First-principles data

AlNaSe$_{2}$ (C2/c, monoclinic), (001) plane strained biaxially by +1.6%
functional: r2SCAN-L
calculated band-gap energy: 3.1 eV

AlAgBa (P4/nmm, tetragonal)
functional: r2SCAN+SOC
E$_{form}$: -0.2 eV per atom